{"compound": "trigonal Y-Cu-Al compound Y₂CuAl₃", "space_group": "P3m1, no. 156", "method": "PBEsol", "bulk modulus B0 [GPa]": 79}
{"compound": "monoclinic SnPbSTe", "space_group": "P2₁/m, no. 11", "method": "PET-MAD-S 1.6 (machine-learned potential)", "bulk modulus B0 [GPa]": 23}
{"compound": "ScHfIr2", "space_group": "I4/mmm", "method": "PBEsol", "bulk modulus B0 [GPa]": 203}
{"compound": "cubic Ti-Zn-Ga compound Ti₆ZnGa", "space_group": "Pm3̄, no. 200", "method": "PET-OMAD-S (machine-learned potential)", "bulk modulus B0 [GPa]": 114}
{"compound": "monoclinic Hg₄CdS₃Te₂", "space_group": "Cm, no. 8", "method": "PBEsol", "bulk modulus B0 [GPa]": 51}
{"compound": "orthorhombic Al₄Ga₂N₃As₃", "space_group": "Pmm2, no. 25", "method": "PBEsol", "bulk modulus B0 [GPa]": 113}
{"compound": "Ge5S4Te", "space_group": "C2/m", "method": "PET-OMAD-S (machine-learned potential)", "bulk modulus B0 [GPa]": 58}
{"compound": "In4AsBi3", "space_group": "P-43m", "method": "HSE06", "bulk modulus B0 [GPa]": 40}
{"compound": "trigonal cesium yttrium cadmium chloride (CsYCdCl₆)", "space_group": "P312, no. 149", "method": "PET-OMAD-S+D3(BJ) (machine-learned potential)", "bulk modulus B0 [GPa]": 15}
{"compound": "trigonal CdKSbBr₆", "space_group": "P312, no. 149", "method": "PET-OMAD-S (machine-learned potential)", "bulk modulus B0 [GPa]": 13}
{"compound": "trigonal B₂Ga₄As₃Sb₃", "space_group": "P3m1, no. 156", "method": "PET-OMat-S+D3(BJ) (machine-learned potential)", "bulk modulus B0 [GPa]": 64}
{"compound": "tetragonal cesium rubidium strontium arsenide (CsRbSr₂As₂)", "space_group": "P4mm, no. 99", "method": "PET-MAD-S 1.6 (machine-learned potential)", "bulk modulus B0 [GPa]": 19}
{"compound": "trigonal ordered ZrS₀.₂₅Te₁.₇₅", "space_group": "P3m1, no. 156", "method": "rVV10", "bulk modulus B0 [GPa]": 34}
{"compound": "tetragonal Ca₄AsSbO", "space_group": "I4mm, no. 107", "method": "PBEsol+D3", "bulk modulus B0 [GPa]": 56}
{"compound": "TaMn4Ru", "space_group": "F-43m", "method": "PBEsol", "bulk modulus B0 [GPa]": 301}
{"compound": "Y4SiGeS2", "space_group": "I-4m2", "method": "PBEsol", "bulk modulus B0 [GPa]": 82}
{"compound": "orthorhombic BiCdMgLi₂Sb", "space_group": "Pmm2, no. 25", "method": "PET-MAD-S 1.6 (machine-learned potential)", "bulk modulus B0 [GPa]": 38}
{"compound": "orthorhombic Zn-Y-Ga-Sn compound ZnYGaSn", "space_group": "Pmmm, no. 47", "method": "PBEsol", "bulk modulus B0 [GPa]": 73}
{"compound": "tetragonal TaGeAs", "space_group": "I4mm, no. 107", "method": "PBEsol", "bulk modulus B0 [GPa]": 158}
{"compound": "rhombohedral Cd₇S₄Se₃", "space_group": "R3m, no. 160", "method": "Stillinger-Weber (force field)", "bulk modulus B0 [GPa]": 58}
{"compound": "orthorhombic Ga₃AsS₂", "space_group": "Immm, no. 71", "method": "HSE06", "bulk modulus B0 [GPa]": 73}
{"compound": "tetragonal strontium platinum silicide (SrPtSi₃)", "space_group": "I4mm, no. 107", "method": "PET-OMAD-S (machine-learned potential)", "bulk modulus B0 [GPa]": 99}
{"compound": "tetragonal ordered AlP₀.₂Sb₀.₈", "space_group": "I4̄, no. 82", "method": "PET-OMAD-S (machine-learned potential)", "bulk modulus B0 [GPa]": 56}
{"compound": "trigonal Sc₂LaNO₂", "space_group": "P3̄m1, no. 164", "method": "HSE06", "bulk modulus B0 [GPa]": 170}